DFT results

* O-precovered Ru(0001) (0.25 ML, hcp sites, 2×2), surface Ru atom (bonded to 9 Ru, and to N of the adsorbate; 1.2 Å below the adsorbate-free surface's top heavy atom) beside intact adsorbed BuNH2, coverage 0.99 per nm²: r2SCAN+rVV10 minimum Ru–Ru bond length 2.60 Å, longest Ru-Ru bond distance 2.72 Å, Ru–N bond length to the adsorbate 2.22 Å